Al6Ga4In2As3P9 (P1)
functional: PET-OMAD-S (machine-learned potential)
formation energy from the elements: -0.41 eV per atom

ordered In0.5Al0.5As0.5Sb0.5 (11-20) surface (P3m1), 6.5 Å slab
functional: PBEsol
computed E_g: 0.67 eV

Hf2ZrSe6 (P-3m1)
functional: r2SCANh
computed largest eigenvalue gap in the neighborhood of the Fermi level: 0.893 eV
computed E_gap (HOMO-LUMO): 0.893 eV

cobalt aluminide (11-20) surface (P-6m2), 4.1 Å slab
functional: PBEsol
net spin moment: 0.39 Bohr magnetons per atom

3C-SiC (F-43m), P substituting for Si, 1 in 27
functional: PBEsol
a: 4.349 Å
avg. dopant–NN distance (4 neighbors): 1.824 Å
volumetric strain based on volume per atom: -0.511 %

Cd3HgTe4 (P-43m), S substituting for Te, 1 in 16
functional: PBE0@PBE
computed largest eigenvalue gap in the neighborhood of the Fermi level: 1.821 eV
computed E_gap (HOMO-LUMO): 1.821 eV
experimental value: Cd0.75Hg0.25Te (alloy, F-43m): optical gap 1.03 eV (film, electrodeposited, annealed at 300 C, optical absorption)

α-V2O5 (Pmmn), (010) surface, 11.5 Å film
functional: LDA
computed E_g: 1.04 eV
experimental value: bulk V2O5 (orthorhombic, Pmmn): optical gap 2.2 eV (single crystal, optical absorption edge)

B1 barium telluride (110) surface, 9.8 Å slab
functional: PBEsol
CBM depth below vacuum: 2.57 eV
experimental value: BaTe (cubic, Fm-3m): electron affinity 1.43 eV (298 K)

cubic diamond (carbon), fluorine at a substitutional site, sublattice concentration 1/32
functional: rSCAN
computed largest eigenvalue gap in the neighborhood of the Fermi level: 1.235 eV
computed E_gap (HOMO-LUMO): 0.000 eV
experimental value: undoped C (diamond, Fd-3m): band gap 5.47 eV (300 K)

ordered Ba0.75Sr0.25 (Fm-3m)
functional: revPBE
volume: 57.0 A^3/atom

NbRuO4 (Cmmm)
functional: BLYP
net spin moment: 0.00 Bohr magnetons per atom

dicalcium cuprate (010) surface (Immm), 5.7 Å slab
functional: r2SCAN
workfunction: 3.73 eV

Sn3ZrSe8, nanosheet
functional: HSE06
ionization energy: 6.63 eV

FeB-type titanium monosilicide (001) surface, 5.0 Å slab
functional: vdW-DF-C09
density of states N(E) averaged over approximately E_F ± 0.2 eV: 1.220 states/eV per atom

Ti2Hf (100) surface (C2/m), 9.7 Å slab
functional: PET-MAD-S 1.6 (machine-learned potential)
surface energy γ: 1.87 J m⁻²

GeAsSe (Pnna), nanosheet, 1L nanosheet
functional: r2SCAN+D3(BJ)
computed E_g: 2.25 eV

gadolinium monoxide (F-43m)
functional: PBE
remark: not the ground state
a: 5.389 Å
calculated density: 7.354 g/cm^3
average nearest-neighbor distance: 2.333 Å
closest atom–atom distance: 2.333 Å

WC-type zirconium monosulfide
functional: PBEsol
remark: doubtful: it includes the strain energy of another functional's geometry
formation energy from the elements: -1.79 eV per atom

ordered In0.25Ga0.25Al0.5Sb (Amm2)
functional: PBE+D3
computed E_gap (HOMO-LUMO): 0.135 eV

theta-aluminum oxide (100) surface, 17.4 Å slab
functional: PBEsol
ionization energy: 6.89 eV

AlGaInP3 (11-20) surface (P3m1), 4.0 Å slab
functional: RPBE+D3
computed E_g: 2.11 eV

CoNiSi2 (P21)
functional: PBE
volume: 11.1 A^3/atom

HgCuZr4 (101) surface (P4/mmm), 12.4 Å slab
functional: PBE
density of states N(E) averaged over approximately E_F ± 0.2 eV: 1.033 states/eV per atom

ordered Sc0.5Al0.5N (010) surface (C2/m), 7.6 Å slab
functional: PBEsol
ionization energy: 3.86 eV

spinel cadmium gallate (Fd-3m)
functional: PBE
volume: 11.9 A^3/atom

GaCu2ScO4 (11-20) surface (P-3m1), 7.7 Å slab
functional: HSE06
computed smallest valence-to-conduction band gap at the same k-point: 2.371 eV

MoZrN2 (P-6m2)
functional: PBEsol
a: 2.940 Å
c: 5.827 Å

PtSnSe4 (P2/m), nanosheet, 2-layer stack
functional: PBE+D3(BJ)
average nearest-neighbor distance: 2.561 Å
out-of-plane distance between the outermost atoms: 8.438 Å
mean interlayer d-spacing: 5.413 Å

HfTaNbC3 (Imm2)
functional: r2SCAN
density of states N(E) averaged over approximately E_F ± 0.4 eV: 0.273 states/eV per atom

NbMoSe4 (Cm), sheet, 2 layers
functional: PBE+D3(BJ)
density of states N(E) averaged over approximately E_F ± 0.2 eV: 0.637 states/eV per atom

ordered InSb0.25P0.75 (P-43m), substitutional sulfur on the phosphorus site, sublattice concentration 1/12
functional: PBEsol
substitutional energy: -0.14 eV

ferroelectric lithium tantalate, neutral lithium monovacancy, 40-site supercell, all Δμ = 0 relative to the elemental phases
functional: MACE-MPA-0+D3(BJ) (machine-learned potential)
energy of formation: 3.82 eV